First-principles data

With r²SCAN, we obtain for a (100)-oriented surface of Nb1 O2 (space group #14) an E_surf of 1.2 J m⁻².
Calculations on a (01-12)-oriented surface of B13 O6 S9 (space group #150) with r2SCAN+rVV10 yield an E_surf of 0.6 J m⁻².
Calculations on a (102)-oriented surface of Mg2 N3 Ta1 (space group #70) with r²SCAN yield an E_surf of 1.5 J m⁻².
With r²SCAN, we obtain for a (001)-oriented surface of Ta3 Te1 (space group #129) an E_surf of 0.1 J m⁻².
With r2SCAN+rVV10, we obtain for a (010)-oriented surface of Co2 H2 Mn3 O12 Si1 (space group #6) an E_surf of 2.4 J m⁻².
With r2SCAN+rVV10, we obtain for a (20-21)-oriented surface of S2 Sn1 (space group #194) (remark: perhaps lowered by a distortion) an E_surf of 0.3 J m⁻².
With r2SCAN+D4, we obtain for the (201) surface of As2Se3 (space group C2/m) an E_surf of 0.2 J m⁻².
Calculations on the (110) surface of TiTc (space group Pm-3m) with r²SCAN yield an E_surf of 2.6 J m⁻².
Calculations on a (02-21)-oriented surface of Mn3 Ni1 Y2 (space group #166) with r²SCAN yield an E_surf of 1.4 J m⁻².
Calculations on the (111) surface of Cs2NaEuF6 (space group Fm-3m) with r2SCAN+rVV10 yield an E_surf of 0.5 J m⁻².
With r²SCAN, we obtain for a (110)-oriented surface of Co3 Rh1 Sn2 Ti2 (space group #224) an E_surf of 1.8 J m⁻².
Calculations on the (110) surface of MnFe3PdB4 (space group P42mc) with r²SCAN yield an E_surf of 2.0 J m⁻².
Calculations on a (001)-oriented surface of Ga1 Ge1 Mn2 Sr1 (space group #107) with r²SCAN yield an E_surf of 1.2 J m⁻².
With r2SCAN+rVV10, we obtain for a (110)-oriented surface of As4 Cd1 Ge1 In2 (space group #111) an E_surf of 0.7 J m⁻².
Calculations on a (0001)-oriented surface of Al1 Ca2 Mn1 Si2 (space group #164) with r²SCAN yield an E_surf of 0.8 J m⁻².
Calculations on the (0001) surface of hcp Co (space group P63/mmc) with r²SCAN yield an E_surf of 2.2 J m⁻². Measurements on Co (β (HCP), P63/mmc) find a mean surface energy of 2.1 J/m².
With r²SCAN, we obtain for a (10-11)-oriented surface of hexagonal NbB2 an E_surf of 1.8 J m⁻².
Calculations on a (110)-oriented surface of alpha-MnMoO4 with r²SCAN yield an E_surf of 0.3 J m⁻².
Calculations on a (10-12)-oriented surface of Mg1 Mo3 N6 V1 (space group #188) with GGA-PBEsol yield an E_surf of 2.2 J m⁻².
With r²SCAN, we obtain for a (110)-oriented surface of Mn6 Nb1 V1 (space group #123) an E_surf of 1.9 J m⁻².
With r²SCAN, we obtain for a (110)-oriented surface of Al3 Co2 Cu1 (space group #123) an E_surf of 1.9 J m⁻².
With r²SCAN, we obtain for a (100)-oriented surface of La6 Ni23 (space group #225) an E_surf of 1.4 J m⁻².
Calculations on a (011)-oriented surface of Au1 Ca2 O6 Ru1 (space group #74) with r²SCAN (remark: may be polar) yield an E_surf of 1.2 J m⁻².
Calculations on a (001)-oriented surface of Cu4 O8 Ti3 (space group #13) with r²SCAN yield an E_surf of 0.7 J m⁻².